DFT results

[rev-vdW-DF2] clean TiN(100) surface, ordered monolayer of the carboxylic acid C11H5F17O2 (R-COOH → RCOO* + ½ H2, R = 1H,1H,2H,2H-perfluorodecyl) (remark: this kind of calculation missed its lab check): surface density that minimises the energy per adsorbed molecule (2.8, 3.2 and 3.74 compared) = 3.20 molecules/nm²
[LAK + Boltzmann transport with a constant mean free path] Zr3Cu4Si4 (space group Immm), r2SCAN structure, axes a < b < c (remark: the same calculation in r2SCAN missed its lab check): ordinary RH (B ∥ a, B → 0, 295 K) = -1.52 ×10⁻¹⁰ m³/C, ordinary Hall coefficient R0 at 295 K in a weak field parallel to b (negative for electron-like carriers) = 3.04 ×10⁻¹⁰ m³/C, low-field ordinary Hall coefficient RH at 295 K for B ∥ c = 6.09 ×10⁻¹⁰ m³/C, orientationally averaged weak-field ordinary Hall coefficient at 295 K = 2.54 ×10⁻¹⁰ m³/C
[r²SCAN+rVV10] amorphous Ta2O5 surface bearing 4.7 OH groups per nm², reaction O-[C4H12NSi]* + MoO2Cl2 → O-MoOCl2(O[C4H12NSi])* at a full inhibitor layer of bis(dimethylamino)dimethylsilane (bound by SiMe2(NMe2)2 + H* → SiC4H12N* + C2H7N; 3.1 per nm²), 1.27 nm² surface unit cell (remark: one patch of a glass that a learned potential made; the slab has a lower form): transition-state Si-O distance of the reacting pairs, shorter of the two = 1.83 Å, max of the two reacting Si-O distances at the TS = 2.06 Å, reacting Mo-O distance at the transition state = 2.31 Å
[DFT (r2SCAN)] monoclinic HfO2, W at an interstitial site, defect charge of +2: average Bader charge of 2 O atoms 2.1 Å from the defect center (lower-valued of 2 types at that distance) = -1.31 e, Bader charge of one O atom 2.1 Å from the defect center (higher value of the 2 types at that distance) = -1.27 e, 3-atom average of the O net atomic charge (Bader) at 2.2 Å from the defect center = -1.30 e, Bader charge of one O atom 2.3 Å from the defect center = -1.33 e, Bader charge of one Hf atom 2.5 Å from the defect center = 2.42 e, q_Bader(Hf) for one atom 2.8 Å from the defect center (lower of 2 distinct values at this distance) = 2.50 e
[TASK on r²SCAN geometries] 4H-SiC (P63mc) with a substitutional In concentration of 3.0×10²¹/cm³ (6.25% of Si lattice sites), neutral impurity under periodic boundary conditions, hexagonal-layer site surrounded by 4 C, site-symmetry group 3m, cell held at the undoped r2SCAN lattice, without spin-orbit coupling (remark: not checked against measurements; another form is close in energy, and other methods may prefer it; its carriers are neither clearly free nor bound): shift on doping of the fourth-lowest level into which the conduction band edge splits (minority spin) = 0.672 eV, spectral weight of the fourth-lowest level into which the conduction band edge splits (minority spin) = 8 %
[ωB97M-V/SMD//B3LYP-D4] the aqueous cleavage of the Ge-N bond of Ge(OH)3-NH2 (a cluster model of the oxidised surface of a nitride of Ge) by HF2⁻, 3 further explicit waters, etchant at 1 mol/L, associative path (remark: this method missed its lab check): electronic energy of the pre-reaction complex with respect to the separated reactants = -64.8 kJ/mol, Eel(TS1, Ge-F formation) − Eel(separated reactants) = -53.9 kJ/mol, ΔEel (separated reactants → INT1 adduct) = -109.4 kJ/mol, electronic energy of transition state 2, where the germanium–fluorine bond forms, relative to infinitely separated reactants = -77.3 kJ/mol, electronic energy of the second intermediate (adduct) relative to the isolated reactants = -111.8 kJ/mol, ΔEel of the Ge–N bond-breaking transition state TS3 vs. separated reactants = -78.0 kJ/mol
[r²SCAN+rVV10] OH-covered Cu2O(100) (5.6 bridging OH per nm²), a model for native Cu oxide, reaction RuCp2 → C10H9Ru* + H* (by C-H scission; RuCp2 = bis(cyclopentadienyl)ruthenium), 1.43 nm² surface unit cell: transition-state Bader charge of the reacting Cu atom = 0.48 e, transition-state Bader charge of the reacting O atom = -1.19 e, transition-state Bader charge of the reacting C atom = -0.44 e, transition-state Bader charge of the reacting H atom = 0.45 e
[r²SCAN+rVV10] short-circuited Ni(110)/wurtzite AlN(0001)/Ni(110) capacitor, MFM stack with abrupt interfaces, single-domain FE of 8 cation layers, FCC nickel strained to the FE lattice, first layer at the contact with P directed away from the metal (remark: not checked against measurements): local density of states at the Fermi energy in cation plane 1 = 0.0068 per eV per cation, local density of states at the Fermi energy in cation plane 2 = 0.00080 per eV per cation, local density of states at the Fermi energy in cation plane 3 = 8.7e-05 per eV per cation, local density of states at the Fermi energy in cation plane 4 = 1.8e-05 per eV per cation, local density of states at the Fermi energy in cation plane 5 = 6.3e-05 per eV per cation, local density of states at the Fermi energy in cation plane 6 = 0.00045 per eV per cation
[r²SCAN+rVV10 on rescaled r²SCAN geometries] RuSi (space group Pm-3m, no. 221), one S atom captured by the Si monovacancy (remark: not checked against measurements; the small cell strains the interstitial, raising its energy): base-10 logarithm of the number of vacancies per host atom needed to bind half of the sulfur atoms at 100 °C = -61.4, base-10 logarithm of the number of vacancies per host atom needed to bind half of the sulfur atoms at 400 °C = -34.1, base-10 logarithm of the number of vacancies per host atom needed to bind half of the sulfur atoms at 800 °C = -21.4
[PBEsol ΔSCF on r²SCAN+rVV10 geometries] bare W(110) slab, C atom (in C8H8O2Ru; bonded to H, 2 C and Ru; one of 4 alike) of reacted tricarbonyl(1,3-cyclohexadiene)ruthenium (split into C8H8O2Ru (on W) and CO (on W)), surface coverage 0.88 nm⁻² (remark: its lab check passed, but had no case like this; other products may be lower): EB(C 1s) (EF = 0, calibrated to one experimental line) = 283.85 eV
[HSE06 on r²SCAN+rVV10 geometries] a free-standing (100) film of 6 cation layers cut from non-polar orthorhombic (Pbcn) ZrO2, indexed on a 5.0 × 5.6 × 5.2 Å cell, at +1.5% biaxial strain, bare (remark: this method missed its lab check; the Pbcn crystal isn't quite a minimum; the k-mesh can miss a band edge): ionisation energy from the bulk band edge (mean of both faces) = 8.55 eV
[LAK on r²SCAN geometries] amorphous multicomponent oxide with In, Ga and Zn cations in a mole ratio of 1:4:1, O atom (bonded to 1 In and 2 Ga at 1.81 to 2.10 Å), quenched structure 1, no defects (remark: such values missed their lab check; a learned potential made the glass): electric quadrupole coupling constant C_Q of the O-17 nucleus = 5.27 MHz
[DFT (r2SCAN)] amorphous multicomponent oxide with In, Ga and Zn cations in a mole ratio of 2:1:2, O atom (bonded to 2 In and 2 Zn; 3.42 Å from the defect) at interstitial H (charge -1; as a hydroxyl; nearest metals Zn at 2.6 Å, In at 2.7 Å, In at 2.7 Å, Zn at 2.9 Å and In at 2.9 Å) (remark: such values missed their lab check; a learned potential made the glass; it may ionize in a larger cell; metals trap two of the electrons, and in HSE06 such forms are almost never as stable as charge +1): electric quadrupole coupling constant C_Q of the O-17 nucleus = 1.31 MHz, EFG asymmetry parameter η = 0.61
[ωB97X-D3(BJ)] gaseous Au(PMe3), name: (trimethylphosphine)gold: Au-P internuclear distance = 2.325 Å
[transition-state theory on r²SCAN+rVV10] amorphous Al2O3 surface bearing 7.2 OH groups per nm², chlorotrimethylsilane adsorbed, 1.11 nm² surface unit cell (remark: not checked against measurements; one patch of a glass that a learned potential made; the slab has a lower form): Arrhenius desorption activation energy of the intact molecule at 250 °C = 0.59 eV, log10 of the desorption prefactor of the molecularly adsorbed species in s⁻¹ at 250 °C = 16.4, log10[k_des,mol (s⁻¹)] at 150 °C = 9.4, log10[k_des,mol (s⁻¹)] at 250 °C = 10.8, log10[k_des,mol (s⁻¹)] at 350 °C = 11.7, log10[k_des,mol (s⁻¹)] at 450 °C = 12.3
[RPBE on r²SCAN geometries] Si3N4, recoiling N atom, β-Si3N4 structure, on a threefold axis, bonded to 3 Si, 182-atom cell at 0 K, kicked about 3° off [-1010], 50° from pointing at a bonded neighbour, on a line that passes 1.3 Å from the Si atom 1.1 Å ahead, one trajectory after a recoil of 14.3 eV (remark: not checked against measurements): trajectory's peak potential energy above that of the defect-free crystal = 11.52 eV
[a collision-limit estimate on CCSD(T)//PBE0-D3(BJ)] the gas-phase reaction GeCl3(iPr-amd) → GeCl3 + iPr-amd, iPr-amd: N,N'-diisopropylacetamidinato (remark: not checked against measurements): log10 of the upper limit to the high-pressure-limit rate constant (s⁻¹) at 200 °C = -15.7, log10 of the upper limit to the high-pressure-limit rate constant (s⁻¹) at 300 °C = -9.3, log10 of the upper limit to the high-pressure-limit rate constant (s⁻¹) at 400 °C = -4.8
[LAK on r²SCAN geometries] InGaZnO4:Al (R3m) at a doping concentration of 7.7×10²⁰ cm⁻³ (6.25% of Zn replaced), crystalline, Ga and Zn in distinct layers, ordered neutral dopants, lattice constants fixed at pristine r2SCAN values, SOC neglected (remark: the same calculation in HSE06 missed its lab check): BM shift (undoped host, RBA, same electron density n) = 0.979 eV, optical effective mass m*_opt from rigidly filling the undoped host's conduction band with as many electrons = 0.394 m₀, unscreened Drude plasma frequency of the pure host with equivalent rigid-band electron doping = 1.64 eV
[TASK] amorphous Sn-Zn oxide (Sn:Zn = 2:1) (remark: a learned potential made the glass; not checked against measurements): ⟨me*⟩ = 0.273 m₀
[HSE06 on r²SCAN+rVV10 geometries] Ge-doped polar orthorhombic Hf0.5Zr0.5O2 (Pca2₁) with Ge on 6.25% of cation sites, biaxially strained (-1%) (111) film, single Hf15Zr15Ge2O64 SQS, coherent polarization reversal through the tetragonal structure (remark: not checked against measurements; the tetragonal structure is distorted): ferroelectric switching barrier = 24.5 meV per formula unit
[rev-vdW-DF2] Al(CH3CH(CH2)CH3)Br(ads) on Al3Ti(110) (Al-terminated) (remark: this method missed its lab check): formation energy relative to Al(s), HBr(g), CH4(g) and H2(g) = 0.04 eV
[detailed balance with unit sticking on RPBE//rev-vdW-DF2] SiO on Si-terminated TaSi2(10-12) (remark: the same calculation in rev-vdW-DF2 missed its lab check on binding energies): log10(k_des/s⁻¹) at 200 °C = -4.5, log10(k_des/s⁻¹) at 300 °C = -0.9, log10(k_des/s⁻¹) at 400 °C = 1.7
[DFT (r2SCAN)] In2O3:H (Ia-3, 4.17% of O sites, [H] = 1.9×10²¹ cm⁻³), neutral dopants in a periodic supercell, undoped r2SCAN lattice parameters, without SOC (remark: the same calculation in HSE06 missed its lab check): calculated change in Eg with doping (host-like valence edge to host-like conduction edge) = 0.495 eV
[transition-state theory on rev-vdW-DF2//r²SCAN+rVV10] Ge(001)-2x1:Cl, reaction SiH4(g) + Cl* → SiH3* + HCl(g) (exchange with a surface group; the two bonds swap partners) at a surface Ge atom, surface cell area 2.56 nm² (remark: not checked against measurements): log10 of the rate in s⁻¹ per unoccupied site for gas-phase reactant at 1 Torr crossing the barrier at 300 °C = -8.3, log10 of the rate in s⁻¹ per unoccupied site for gas-phase reactant at 1 Torr crossing the barrier at 400 °C = -6.5, log10 of the rate in s⁻¹ per unoccupied site for gas-phase reactant at 1 Torr crossing the barrier at 500 °C = -5.3